Computed values

r2SCAN meta-GGA gives La2N in P4/mmm (on the lattice of La2O) a computed E_gap of 0.00 eV. DD-r²SCANH predicts that ordered Ba3In2As0.5P3.5 in P1 has a computed E_gap of 2.01 eV. HISS predicts that Ga4AlAs3Sb2 in R3m has a computed E_gap of 0.75 eV. PBEsol+U+SOC gives ordered Ba0.5Ca1.5Zn in P4mm a computed E_gap of 0.00 eV.